1. GdAuIn [P-62m]: r2SCAN interband ε2 (0.5 eV) 22, interband ε2 (0.75 eV) 21, interband ε2 (1 eV) 39, interband ε2 (1.25 eV) 41, interband ε2 (1.5 eV) 30, interband ε2 (2 eV) 24
2. tetragonal ZrCuAu [I4mm, no. 107]: r2SCAN interband ε2 (0.5 eV) 31, interband ε2 (0.75 eV) 29, interband ε2 (1 eV) 33, interband ε2 (1.25 eV) 25, interband ε2 (1.5 eV) 22, interband ε2 (2 eV) 25
3. rhombohedral Ti2PdC [R3m, no. 160]: r2SCAN interband ε2 (0.5 eV) 71, interband ε2 (0.75 eV) 49, interband ε2 (1 eV) 36, interband ε2 (1.25 eV) 19, interband ε2 (1.5 eV) 15, interband ε2 (2 eV) 17
4. hexagonal Zr6RhIn2 [P-62m, no. 189]: r2SCAN interband ε2 (3 eV) 14, interband ε2 (5 eV) 8.6